Computed values

a-InGaZnO4 at a low density of 5.53 g/cm³, O atom (neighbours Zn at 1.91 Å (which has 4 O), Ga at 1.92 Å (5 O), Zn at 2.00 Å (4 O), Ga at 2.09 Å (4 O); 2.44 Å from the defect) at interstitial H (charge -1; as H on metal; nearest metals Ga at 1.6 Å, Zn at 2.0 Å, Ga at 2.6 Å, Zn at 3.1 Å and In at 3.2 Å)
functional: LAK on r2SCAN geometries
remark: such values missed their lab check; a learned potential made the glass; usually not the lowest form at this charge
¹⁷O quadrupole coupling constant (C_Q): 2.45 MHz
electric-field-gradient (EFG) asymmetry η: 0.19